Computed values

When a T-phase (P42/nmc) Hf0.5Zr0.5O2 (100) film with 8 layers of metal ions and vacuum on both sides (indexed on a 3.6 × 3.6 × 5.2 Å cell, Hf and Zr in alternate planes, 1×2 cell, bare) is calculated with r2SCAN+rVV10 (remark: not checked against measurements; it may have no barrier to the lower form; only metastable), the d_1,2 (cation layers numbered from the higher-E_vac surface) is 1.474 angstrom, the d_2,3 (cation layers numbered from the higher-E_vac surface) is 2.001 angstrom, the d_3,4 (cation layers numbered from the higher-E_vac surface) is 1.678 angstrom, the d_4,5 (cation layers numbered from the higher-E_vac surface) is 1.930 angstrom, the d_5,6 (cation layers numbered from the higher-E_vac surface) is 1.625 angstrom and the d_6,7 (cation layers numbered from the higher-E_vac surface) is 2.130 angstrom. When a freestanding (201)-oriented antipolar Pbca ZrO2 thin film with a thickness of 12 cation layers (indexed on a 10.1 × 5.3 × 5.1 Å cell, bare) is calculated with r2SCAN+rVV10 (remark: not checked against measurements), the interlayer spacing between cation layers 1 and 2 (numbered from the surface, averaged over both faces) is 1.699 angstrom, the interlayer spacing between cation layers 2 and 3 (numbered from the surface, averaged over both faces) is 1.779 angstrom, the interlayer spacing between cation layers 3 and 4 (numbered from the surface, averaged over both faces) is 1.803 angstrom, the interlayer spacing between cation layers 4 and 5 (numbered from the surface, averaged over both faces) is 1.778 angstrom, the interlayer spacing between cation layers 5 and 6 (numbered from the surface, averaged over both faces) is 1.786 angstrom and the interlayer spacing between cation layers 6 and 7 (numbered from the surface, averaged over both faces) is 1.791 angstrom. When a freestanding (100)-oriented film of rocksalt GaN (Fm-3m, 8 cation layers thick) (2×2 cell, with 3 H2O taken up on each face per 36 Å² cell) is calculated with r2SCAN+rVV10 (remark: not checked against measurements; it may have no barrier to the lower form; only metastable), the interlayer spacing between cation layers 1 and 2 (numbered from the surface, averaged over both faces) is 2.152 angstrom, the interlayer spacing between cation layers 2 and 3 (numbered from the surface, averaged over both faces) is 2.106 angstrom, the interlayer spacing between cation layers 3 and 4 (numbered from the surface, averaged over both faces) is 2.107 angstrom and the interlayer spacing between cation layers 4 and 5 (numbered from the surface, averaged over both faces) is 2.105 angstrom.